compound; symmetry; case; functional; remark; result
Ca2Au2Pb; P4/mbm; r2SCAN structure; r2SCAN + spin-orbit coupling; -; "ρ₀λ product along a (constant mean free path approximation) 21.8 ×10⁻¹⁶ Ω m²; ρλ along the c axis at constant λ 14.1 ×10⁻¹⁶ Ω m²; ρλ product (constant mean free path, from the direction-averaged conductivity) 18.4 ×10⁻¹⁶ Ω m²"
YReB4; Pbam; r2SCAN structure, axes c < a < b; LAK; -; "ρ₀λ product along a (constant mean free path approximation) 22.6 ×10⁻¹⁶ Ω m²; ρλ along the b axis at constant λ 46.2 ×10⁻¹⁶ Ω m²; ρλ along the c axis at constant λ 30.1 ×10⁻¹⁶ Ω m²; ρλ product (constant mean free path, from the direction-averaged conductivity) 30.3 ×10⁻¹⁶ Ω m²"
Heusler LiAg2In; -; r2SCAN structure; r2SCAN + spin-orbit coupling; -; ρλ at constant λ 9.54 ×10⁻¹⁶ Ω m²
LaNi2AsN; Cmcm; r2SCAN structure, axes a < c < b; HSE06; -; "ρ₀λ product along a (constant mean free path approximation) 13.4 ×10⁻¹⁶ Ω m²; ρλ along the b axis at constant λ 29.6 ×10⁻¹⁶ Ω m²; ρλ along the c axis at constant λ 13.1 ×10⁻¹⁶ Ω m²; ρλ product (constant mean free path, from the direction-averaged conductivity) 16.2 ×10⁻¹⁶ Ω m²"
SrCu2Sb2; P4/nmm; r2SCAN structure; r2SCAN; -; "ρ₀λ product along a (constant mean free path approximation) 14.7 ×10⁻¹⁶ Ω m²; ρλ along the c axis at constant λ 50.4 ×10⁻¹⁶ Ω m²; ρλ product (constant mean free path, from the direction-averaged conductivity) 19.3 ×10⁻¹⁶ Ω m²"
LuB12; Fm-3m; r2SCAN structure; HSE06; -; ρλ at constant λ 18.4 ×10⁻¹⁶ Ω m²
V3S; I-42m; r2SCAN structure; PBEsol; -; "ρ₀λ product along a (constant mean free path approximation) 24.4 ×10⁻¹⁶ Ω m²; ρλ along the c axis at constant λ 16.6 ×10⁻¹⁶ Ω m²; ρλ product (constant mean free path, from the direction-averaged conductivity) 21.1 ×10⁻¹⁶ Ω m²"
NaCl-type LaS; -; r2SCAN structure; r2SCAN + spin-orbit coupling; without dispersion, so weakly bound layers or chains may lie too far apart; ρλ at constant λ 11.4 ×10⁻¹⁶ Ω m²
CsCl-type ScRu; -; r2SCAN structure; r2SCAN; -; ρλ at constant λ 6.52 ×10⁻¹⁶ Ω m²
ZrRhGa; P-62m; r2SCAN structure; r2SCAN; -; "ρ₀λ product along a (constant mean free path approximation) 26.9 ×10⁻¹⁶ Ω m²; ρλ along the c axis at constant λ 10.8 ×10⁻¹⁶ Ω m²; ρλ product (constant mean free path, from the direction-averaged conductivity) 18.0 ×10⁻¹⁶ Ω m²"
La6Pd13Zn4; Im-3m; r2SCAN structure; HSE06; -; ρλ at constant λ 27.3 ×10⁻¹⁶ Ω m²
L12 NbIr3; -; r2SCAN structure; r2SCAN + spin-orbit coupling; -; ρλ at constant λ 13.3 ×10⁻¹⁶ Ω m²
AuAl; P21/m; -; TASK; not checked against measurements; "product of resistivity and mean free path along the a axis, (ρλ)_xx, constant-λ model 19.5 ×10⁻¹⁶ Ω m²; resistivity–mean free path product ρλ, yy component along b, constant-λ approximation 15.2 ×10⁻¹⁶ Ω m²; zz component of resistivity times mean free path, constant-mean-free-path approximation 9.86 ×10⁻¹⁶ Ω m²; (ρλ)_xz, constant mean free path 0.838 ×10⁻¹⁶ Ω m²; ρλ averaged over directions at constant λ 13.7 ×10⁻¹⁶ Ω m²"
CsCl-type ScCd; -; r2SCAN structure; HSE06; -; ρλ at constant λ 12.1 ×10⁻¹⁶ Ω m²
TaRu; P4/mmm; r2SCAN structure; PBEsol; the lattice has imaginary phonons at 295 K in one or more functionals; "ρ₀λ product along a (constant mean free path approximation) 6.54 ×10⁻¹⁶ Ω m²; ρλ along the c axis at constant λ 4.88 ×10⁻¹⁶ Ω m²; ρλ product (constant mean free path, from the direction-averaged conductivity) 5.88 ×10⁻¹⁶ Ω m²"
YPt2Sn; P63/mmc; r2SCAN structure; r2SCAN + spin-orbit coupling; -; "ρ₀λ product along a (constant mean free path approximation) 12.7 ×10⁻¹⁶ Ω m²; ρλ along the c axis at constant λ 31.8 ×10⁻¹⁶ Ω m²; ρλ product (constant mean free path, from the direction-averaged conductivity) 15.9 ×10⁻¹⁶ Ω m²"
β-LiAl; Fd-3m; -; r2SCAN + spin-orbit coupling; not checked against measurements; ρλ at constant λ 42.1 ×10⁻¹⁶ Ω m²
KAu5; P6/mmm; r2SCAN structure; LAK; -; "ρ₀λ product along a (constant mean free path approximation) 21.1 ×10⁻¹⁶ Ω m²; ρλ along the c axis at constant λ 12.0 ×10⁻¹⁶ Ω m²; ρλ product (constant mean free path, from the direction-averaged conductivity) 16.8 ×10⁻¹⁶ Ω m²"
CaNi2Si; P63/mmc; -; RPBE; not checked against measurements; "ρ₀λ product along a (constant mean free path approximation) 7.49 ×10⁻¹⁶ Ω m²; ρλ along the c axis at constant λ 35.2 ×10⁻¹⁶ Ω m²; ρλ averaged over directions at constant λ 10.2 ×10⁻¹⁶ Ω m²"
Y3Ir; Pnma; r2SCAN structure, axes c < a < b; r2SCAN + spin-orbit coupling; -; "ρ₀λ product along a (constant mean free path approximation) 74.1 ×10⁻¹⁶ Ω m²; ρλ along the b axis at constant λ 71.8 ×10⁻¹⁶ Ω m²; ρλ along the c axis at constant λ 64.2 ×10⁻¹⁶ Ω m²; ρλ product (constant mean free path, from the direction-averaged conductivity) 69.8 ×10⁻¹⁶ Ω m²"
Rb; Im-3m; r2SCAN structure; LAK; -; ρλ at constant λ 26.4 ×10⁻¹⁶ Ω m²
LiCu2P2; I4/mmm; r2SCAN structure; r2SCAN; -; "ρ₀λ product along a (constant mean free path approximation) 17.5 ×10⁻¹⁶ Ω m²; ρλ along the c axis at constant λ 16.7 ×10⁻¹⁶ Ω m²; ρλ product (constant mean free path, from the direction-averaged conductivity) 17.2 ×10⁻¹⁶ Ω m²"
4H-Ag; P63/mmc; -; r2SCAN; not checked against measurements; "ρ₀λ product along a (constant mean free path approximation) 8.49 ×10⁻¹⁶ Ω m²; ρλ along the c axis at constant λ 8.82 ×10⁻¹⁶ Ω m²; ρλ averaged over directions at constant λ 8.60 ×10⁻¹⁶ Ω m²"
Hf2Co; Fd-3m; r2SCAN structure; r2SCAN + spin-orbit coupling; -; ρλ at constant λ 26.3 ×10⁻¹⁶ Ω m²
AuGa2; Fm-3m; -; PBEsol; not checked against measurements; ρλ at constant λ 10.2 ×10⁻¹⁶ Ω m²
Lu5Pt3; P63/mcm; r2SCAN structure; HSE06; -; "ρ₀λ product along a (constant mean free path approximation) 22.9 ×10⁻¹⁶ Ω m²; ρλ along the c axis at constant λ 12.3 ×10⁻¹⁶ Ω m²; ρλ product (constant mean free path, from the direction-averaged conductivity) 17.7 ×10⁻¹⁶ Ω m²"
Hg3NbF6; P-31m; r2SCAN structure; PBEsol; without dispersion, so weakly bound layers or chains may lie too far apart; "ρ₀λ product along a (constant mean free path approximation) 16.5 ×10⁻¹⁶ Ω m²; ρλ along the c axis at constant λ 84300 ×10⁻¹⁶ Ω m²; ρλ product (constant mean free path, from the direction-averaged conductivity) 24.7 ×10⁻¹⁶ Ω m²"
Hf2Ni3Si4; Cmce; r2SCAN structure, axes a < c < b; r2SCAN + spin-orbit coupling; -; "ρ₀λ product along a (constant mean free path approximation) 14.4 ×10⁻¹⁶ Ω m²; ρλ along the b axis at constant λ 38.1 ×10⁻¹⁶ Ω m²; ρλ along the c axis at constant λ 19.5 ×10⁻¹⁶ Ω m²; ρλ product (constant mean free path, from the direction-averaged conductivity) 20.4 ×10⁻¹⁶ Ω m²"
beta-Ta2H; -; r2SCAN structure, axes a < b < c; HSE06; -; "ρ₀λ product along a (constant mean free path approximation) 8.27 ×10⁻¹⁶ Ω m²; ρλ along the b axis at constant λ 10.1 ×10⁻¹⁶ Ω m²; ρλ along the c axis at constant λ 10.2 ×10⁻¹⁶ Ω m²; ρλ product (constant mean free path, from the direction-averaged conductivity) 9.45 ×10⁻¹⁶ Ω m²"
Ti2AlN; P63/mmc; r2SCAN structure; PBEsol; -; "ρ₀λ product along a (constant mean free path approximation) 14.4 ×10⁻¹⁶ Ω m²; ρλ along the c axis at constant λ 14.3 ×10⁻¹⁶ Ω m²; ρλ product (constant mean free path, from the direction-averaged conductivity) 14.4 ×10⁻¹⁶ Ω m²"
CaNiIn2; Cmcm; r2SCAN structure, axes a < c < b; r2SCAN + spin-orbit coupling; -; "ρ₀λ product along a (constant mean free path approximation) 14.3 ×10⁻¹⁶ Ω m²; ρλ along the b axis at constant λ 22.0 ×10⁻¹⁶ Ω m²; ρλ along the c axis at constant λ 11.8 ×10⁻¹⁶ Ω m²; ρλ product (constant mean free path, from the direction-averaged conductivity) 15.0 ×10⁻¹⁶ Ω m²"
CaZnSn; P63mc; r2SCAN structure; r2SCAN; -; "ρ₀λ product along a (constant mean free path approximation) 87.4 ×10⁻¹⁶ Ω m²; ρλ along the c axis at constant λ 159 ×10⁻¹⁶ Ω m²; ρλ product (constant mean free path, from the direction-averaged conductivity) 103 ×10⁻¹⁶ Ω m²"